Q: What does HISS give for O vacancy with added F near the amorphous Al$_2$O$_3$/amorphous In$_3$GaZn$_2$O$_8$ interface (0.4 Å from interface 2 on the amorphous Al$_2$O$_3$ side) (remark: one site in one model; shallow levels aren't counted; includes a wider rearrangement of the stack)?
A: The q for E$_{VBM}$ ≤ E$_F$ ≤ E$_{CBM}$ in a-In$_3$GaZn$_2$O$_8$ is 1 e.

Q: What does TASK give for extra H atom at an interstitial site near the amorphous HfO$_2$/amorphous In$_3$GaZn$_2$O$_8$ interface (7.0 Å from interface 2 in a-In$_3$GaZn$_2$O$_8$, bonded to 1 O for q = +1 and to 2 In for q = -1) (remark: one site in one model; shallow levels aren't counted)?
A: The q for E$_{VBM}$ ≤ E$_F$ ≤ E$_{CBM}$ in a-In$_3$GaZn$_2$O$_8$ is 1 e.